According to PBEsol, lead titanate (Imma, no. 74) has a crystal density of 8.364 g cm⁻³, a mean nearest-neighbour (NN) spacing of 2.097 angstrom, a length of lattice vector a of 5.540 angstrom, a b-axis length of 7.824 angstrom, a lattice parameter c of 5.553 angstrom and an average of the 8 shortest interatomic distances from the Pb site of 2.723 angstrom. When PbTiO3 (macedonite, tetragonal perovskite, P4mm) is measured, the density is 7.82 g/cm³.
At the PBEsol+DMFT level, dicalcium cuprate (Immm, no. 71) shows a largest persistent d-electron local moment in the paramagnet of 0.750 μB and a maximum short-time (τ = 0) d-shell moment of 0.905 μB.
According to r²SCAN, ordered Sn0.125Ge0.25Si0.625 (Pmm2, no. 25) (-3.6% biaxial strain in (100), no Poisson relaxation) has an energy relative to the unstrained structure of 39.89 meV per atom and a half-trace of the in-plane stress tensor (compression negative) of -8.391 GPa.
At the r2SCAN+SOC level, BaCu3In (I4mm) shows a ΔEf of -0.04 eV per atom.
According to HSEsol, Ag2Ba (P6/mmm, no. 191) has an elastic stiffness coefficient c13 of 22.72 GPa, an elastic stiffness coefficient c33 of 38.97 GPa, an elastic stiffness coefficient c44 of 18.42 GPa, a Poisson's ratio (Hill) of 0.303, a polycrystalline P-wave velocity of 2.937 km s⁻¹ and an aggregate shear-wave velocity VS of 1.560 km s⁻¹.
At the optB86b-vdW level, MoHg3N4 (Pmn2_1, no. 31) (remark: doubtful: it includes the strain energy of another functional's geometry) shows a ΔEf of 0.49 eV per atom.
According to r²SCAN, TiBaP2O8 (P-3m1, no. 164) has a ΔEf of -2.95 eV per atom.
At the RPA@r2SCAN level, body-centered cubic ruthenium shows an energy relative to hcp of 556.4 meV per atom.
According to LDA, Cs2RbMg3H9 (R-3m) has a ΔEf of -0.39 eV per atom.
At the OFR2 level, ordered In0.5Ga0.5P (P3m1, no. 156) (at 0.5 GPa) shows an atomic volume of 22.5 Å³ per atom.
According to PBEsol, SrHOI (P6_3mc, no. 186) has an atomic volume of 21.9 Å³ per atom.
At the PET-OMat-S (machine-learned potential) level, SnMnF6 (Fm-3m, no. 225) (remark: not the ground state) shows a bulk modulus of 68 GPa.
At the r²SCAN level, InAu2Cu (P4/mmm, no. 123) shows a ΔEf of -0.10 eV per atom.
According to PBEsol, La3Y3Zn3AlGa2 (Imm2) has a ΔEf of -0.42 eV per atom.
At the r²SCAN level, ordered Zn0.25Hg0.75S (P-43m, no. 215) shows an average lattice thermal conductivity at room temperature of 0.864 W/(m·K) and an isotropic average of the lattice thermal conductivity tensor at room temperature in the absence of isotopic disorder of 0.869 W/(m·K).
According to PET-OMat-S (machine-learned potential), Sr2BN2Cl (R-3m, no. 166) has a ΔEf of -1.58 eV per atom.
At the PBEsol level, GaAlIn2Se4 (C2, no. 5) shows an atomic volume of 24.9 Å³ per atom.
According to r2SCAN+rVV10, rhombohedral boron nitride (at 2 GPa) has a relative change in volume ΔV/V0 of -4.156 %.
At the HSEsol level, yttrium oxide (R-3c, no. 167) shows a calculated electronic band gap of 6.00 eV. In the lab, Y2O3 (Ia-3) shows a band gap of 5.6 eV (approximate).
At the PBEsol level, In2WSbO8 (Cmmm, no. 65) shows a Debye temperature from elastic constants of 460.4 K.
According to HSE03, CoMnTiHf (P4mm, no. 99) has an atomic volume of 14.2 Å³ per atom.
At the r2SCAN+rVV10 level, BaMnSO (P21/m) (+2% biaxial strain in the (010) plane) shows a net magnetization of 0.00 μB/atom.
At the HSE06 level, Ba2CrNbSO5 (I4mm) (remark: not the ground state) shows a ΔEf of -2.51 eV per atom.
At the LDA level, Zn3TeN4 (I-42m, no. 121) (remark: doubtful: it includes the strain energy of another functional's geometry) shows a ΔEf of 0.01 eV per atom.